We ran PBEsol on HSE06 geometries on a Mg_{In}-F_{i} pair in cubic In2O3 (charge -1, spin 1/2, on the In site with 6 O at a mean 2.18 Å, about C1 symmetry, nucleus: In with 6 O at 2.13 to 2.26 Å, 2.26 Å from the atom with the most spin) (remark: a lower, rearranged state exists; the isotropic part lacks core polarization) and found that its isotropic ¹¹⁵In hyperfine coupling a is -89.8 MHz and its axial ¹¹⁵In hyperfine coupling b (A∥ = a + 2b) is -2.17 MHz.